crystal, symmetry, case, theory, frequency ω at which the normalized cumulative κ_L of 100 nm grains reaches 50% [cm-1], frequency ω at which the normalized cumulative κ_L of 100 nm grains reaches 90% [cm-1]
Ca2O8Se3, #2, temperature: 600 K, r2SCAN, 42, 262
HfPt4Sb4Ti2, #121, temperature: 300 K, r2SCAN, 55, 118
O3TiY, #9, temperature: 600 K, r²SCAN+U, 72, 208
Zn2AlCr3Se8, R-3m, at 600 K, r2SCAN, 64, 134